{"formula": "amorphous Al2O3 with 7.2 OH per nm²", "case": "reaction O-H* + MoCl5 → O-MoCl4* + HCl at a full inhibitor layer of trimethoxy(phenyl)silane (bound by SiPh(OMe)3 + H* → SiC8H11O2* + CH4O; 1.8 per nm²), 1.11 nm² cell, gas at 10 Pa", "xc": "transition-state theory on HSE06-D3(BJ)//r2SCAN+rVV10", "remark": "not checked against measurements; one patch of a glass that a learned potential made; the slab has a lower form; with estimated vibrations", "log10 of the net rate per site in s⁻¹ at 250 °C, ignoring competing reactions": -2.6, "log10 of the net rate per site in s⁻¹ at 400 °C, ignoring competing reactions": -2.3, "log10 of the net rate per site in s⁻¹ at 550 °C, ignoring competing reactions": -2.1}
{"formula": "pristine TiN(100)", "case": "reaction RuO4 → RuO3* + O* at a full inhibitor layer of butyltrihydroxysilane (bound by Si(nBu)(OH)3 → SiC4H11O3* + ½ H2; 5.6 per nm²), in-plane cell area 1.78 nm², pressure of the gas 10 Pa", "xc": "transition-state theory on rev-vdW-DF2//r2SCAN+rVV10", "remark": "not checked against measurements; from a constrained structure, not a true saddle; the final products' energy is unknown; with estimated vibrations", "log10 of the net rate per site in s⁻¹ at 150 °C, ignoring competing reactions": -39.4, "log10 of the net rate per site in s⁻¹ at 250 °C, ignoring competing reactions": -32.0, "log10 of the net rate per site in s⁻¹ at 350 °C, ignoring competing reactions": -26.9}
{"formula": "m-HfO2(-111) with surface chlorine in both bridging (6.9 nm⁻²) and terminal (2.3 nm⁻²) positions", "case": "reaction Mo(CO)6 → Mo(CO)5* + CO, in-plane cell area 1.31 nm², pressure of the gas 10 Pa", "xc": "transition-state theory on ωB97M-V//r2SCAN+rVV10", "remark": "r2SCAN+rVV10 missed its lab check on sticking probabilities; includes the strain of a crowded layer", "log10 of the net rate per site in s⁻¹ at 150 °C, ignoring competing reactions": -9.7, "log10 of the net rate per site in s⁻¹ at 250 °C, ignoring competing reactions": -7.6, "log10 of the net rate per site in s⁻¹ at 350 °C, ignoring competing reactions": -6.2, "log10 of the net rate per site in s⁻¹ at 450 °C, ignoring competing reactions": -5.1}
{"formula": "bare Mo(110)", "case": "reaction Al(iBu)3 → Al(iBu)2* + iBu* (Al(iBu)3 = triisobutylaluminium) at a full inhibitor layer of (dimethylamino)trimethylsilane (bound by SiMe3(NMe2) → SiC5H14N* + ½ H2; 2.0 per nm²), less one molecule per cell,, 1.54 nm² cell, gas at 10 Pa", "xc": "transition-state theory on optB88-vdW//r2SCAN+rVV10", "remark": "not checked against measurements; with estimated vibrations", "log10 of the net rate per site in s⁻¹ at 150 °C, ignoring competing reactions": 3.4, "log10 of the net rate per site in s⁻¹ at 250 °C, ignoring competing reactions": 2.9, "log10 of the net rate per site in s⁻¹ at 350 °C, ignoring competing reactions": 2.5}
{"formula": "bare Cu(111)", "case": "reaction Ru(chd)(CO)3 → Ru(CO)3* + chd* (Ru(chd)(CO)3 = tricarbonyl(1,3-cyclohexadiene)ruthenium) at a full inhibitor layer of acetylacetone (enol) (bound by Hacac → C5H7O2* + ½ H2; 2.7 per nm²), less one molecule per cell,, 1.48 nm² cell, gas at 10 Pa", "xc": "transition-state theory on r2SCAN+rVV10", "remark": "not checked against measurements; a by-product's leaving isn't counted; a higher saddle may lie on the way; the inhibitors move aside, over an unknown barrier; the product can fall back, so it assumes a further step that takes 1 s; with estimated vibrations", "log10 of the net rate per site in s⁻¹ at 150 °C, ignoring competing reactions": -1.7, "log10 of the net rate per site in s⁻¹ at 250 °C, ignoring competing reactions": -1.8, "log10 of the net rate per site in s⁻¹ at 350 °C, ignoring competing reactions": -3.4}
{"formula": "wurtzite CoO(0001) with 5.7 bridging OH per nm² (a model of cobalt's native oxide)", "case": "reaction MoO2Cl2 → MoO2Cl2* (between the inhibitors) at a full inhibitor layer of 3-hexyne (bound by hexyne + H* → C6H11*; 2.8 per nm²), less one molecule per cell,, 1.40 nm² cell, gas at 10 Pa", "xc": "transition-state theory on rev-vdW-DF2//r2SCAN+rVV10", "remark": "not checked against measurements; a lower path may exist; a surface atom is drawn up, over an unknown barrier; from a constrained structure, not a true saddle; the reference layer relaxed to a lower form; the top may be a constrained point on the way into the layer; this method nearly closes the oxide's gap; with estimated vibrations", "log10 of the net rate per site in s⁻¹ at 250 °C, ignoring competing reactions": -4.6, "log10 of the net rate per site in s⁻¹ at 400 °C, ignoring competing reactions": -1.1, "log10 of the net rate per site in s⁻¹ at 550 °C, ignoring competing reactions": -2.5}
{"formula": "methylated amorphous SiO2 (a model of SiOCH), with 2.8 Si-CH3 and 1.4 OH per nm²", "case": "reaction O-H* + Ir(MeCp)(chd) → O-Ir(chd)* + MeCpH (Ir(MeCp)(chd) = (1,3-cyclohexadiene)(methylcyclopentadienyl)iridium), 1.45 nm² cell, gas at 10 Pa", "xc": "transition-state theory on rev-vdW-DF2//r2SCAN+rVV10", "remark": "this method missed its lab check on sticking probabilities; one patch of a glass that a learned potential made; the slab may have a lower form", "log10 of the net rate per site in s⁻¹ at 150 °C, ignoring competing reactions": -11.3, "log10 of the net rate per site in s⁻¹ at 250 °C, ignoring competing reactions": -8.6, "log10 of the net rate per site in s⁻¹ at 350 °C, ignoring competing reactions": -7.2, "log10 of the net rate per site in s⁻¹ at 450 °C, ignoring competing reactions": -6.3}
{"formula": "amorphous Si3N4 with 4.3 NH2 and 4.3 NH per nm²", "case": "reaction N-H* + MoCp2H2 → N-MoH2(C5H5)* + CpH (MoCp2H2 = bis(cyclopentadienyl)dihydridomolybdenum) at a full inhibitor layer of acetic acid (bound by AcOH + NH2* → C2H3O2* + NH3; 4.3 per nm²), less one molecule per cell,, 1.16 nm² cell, gas at 10 Pa", "xc": "transition-state theory on rev-vdW-DF2//r2SCAN+rVV10", "remark": "not checked against measurements; its edge-sharing tetrahedra may be unusually reactive; one patch of a glass that a learned potential made; the slab has a lower form; with estimated vibrations", "log10 of the net rate per site in s⁻¹ at 150 °C, ignoring competing reactions": -33.5, "log10 of the net rate per site in s⁻¹ at 250 °C, ignoring competing reactions": -27.4, "log10 of the net rate per site in s⁻¹ at 350 °C, ignoring competing reactions": -23.3}
{"formula": "clean ruthenium (0001) surface", "case": "reaction C11H19O2* + H2O → Hthd + OH* at a full inhibitor layer of 2,2,6,6-tetramethyl-3,5-heptanedione (enol) (bound by Hthd → C11H19O2* + ½ H2; 1.9 per nm²), in-plane cell area 1.57 nm², pressure of the gas 10 Pa", "xc": "transition-state theory on r2SCAN+rVV10", "remark": "this method missed its lab check on layers' densities and losses; the loss may only thin the layer; the reference surface relaxed to a lower form", "log10 of the net rate per site in s⁻¹ at 150 °C, ignoring competing reactions": -3.6, "log10 of the net rate per site in s⁻¹ at 250 °C, ignoring competing reactions": 1.0, "log10 of the net rate per site in s⁻¹ at 350 °C, ignoring competing reactions": 2.6, "log10 of the net rate per site in s⁻¹ at 450 °C, ignoring competing reactions": 3.4}
{"formula": "Si0.5Ge0.5(100)-(2×1), with one H on each dimer atom", "case": "reaction Ge-H* + SiH3Cl → Ge-Cl* + SiH4, 1.22 nm² cell, gas at 10 Pa", "xc": "transition-state theory on r2SCAN+rVV10", "remark": "this method missed its lab check on sticking probabilities; one random arrangement of the alloy", "log10 of the net rate per site in s⁻¹ at 150 °C, ignoring competing reactions": -15.0, "log10 of the net rate per site in s⁻¹ at 250 °C, ignoring competing reactions": -11.9, "log10 of the net rate per site in s⁻¹ at 350 °C, ignoring competing reactions": -9.8, "log10 of the net rate per site in s⁻¹ at 450 °C, ignoring competing reactions": -8.2}
{"formula": "bare cubic TaN(100), distorted", "case": "reaction HfCp(OMe)3 → Hf(C5H5)(OMe)2* + OMe* (HfCp(OMe)3 = (cyclopentadienyl)trimethoxohafnium), 1.54 nm² cell, gas at 10 Pa", "xc": "transition-state theory on optB88-vdW//r2SCAN+rVV10", "remark": "r2SCAN+rVV10 missed its lab check on sticking probabilities; a structure isn't fully relaxed; its electronic state is in doubt; the ideal slab's distortion is peculiar to this cell; the product can fall back, so it assumes a further step that takes 1 s; with estimated vibrations", "log10 of the net rate per site in s⁻¹ at 150 °C, ignoring competing reactions": -11.6, "log10 of the net rate per site in s⁻¹ at 250 °C, ignoring competing reactions": -9.5, "log10 of the net rate per site in s⁻¹ at 350 °C, ignoring competing reactions": -8.1, "log10 of the net rate per site in s⁻¹ at 450 °C, ignoring competing reactions": -7.1}
{"formula": "clean NiSi(010) (Pnma setting, b the shortest axis)", "case": "reaction [C4H9S]* + Ru(tmm)(CO)3 → [C4H9S]Ru(tmm)(CO)2* + CO (Ru(tmm)(CO)3 = tricarbonyl(trimethylenemethane)ruthenium) at a full inhibitor layer of butanethiol (bound by BuSH → C4H9S* + H*; 4.4 per nm²), less one molecule per cell,, in-plane cell area 1.13 nm², pressure of the gas 10 Pa", "xc": "transition-state theory on r2SCAN+rVV10", "remark": "not checked against measurements; a spectator ligand has slipped on or left its metal; from a constrained structure, not a true saddle; other bonds change too; the product can fall back, so it assumes a further step that takes 1 s; the products lie above the transition state; the reference layer relaxed to a lower form; the slab has a lower form; with estimated vibrations", "log10 of the net rate per site in s⁻¹ at 150 °C, ignoring competing reactions": -28.8, "log10 of the net rate per site in s⁻¹ at 250 °C, ignoring competing reactions": -24.9, "log10 of the net rate per site in s⁻¹ at 350 °C, ignoring competing reactions": -22.3}